* InGaZnO4 in a low-density amorphous state at 5.24 g/cm³, Zn atom (bonded to 5 O; 2.75 Å from the defect) at interstitial H (charge -1; as a hydroxyl; nearest metals Zn at 2.4 Å, In at 2.7 Å, Zn at 2.8 Å, In at 2.9 Å and In at 2.9 Å): r²SCAN (remark: such values missed their lab check; a learned potential made the glass; it may ionize in a larger cell; metals trap two of the electrons, and in HSE06 such forms are almost never as stable as charge +1) ⁶⁷Zn quadrupolar coupling constant C_Q 16.5 MHz, asymmetry parameter of the nuclear quadrupole interaction 0.78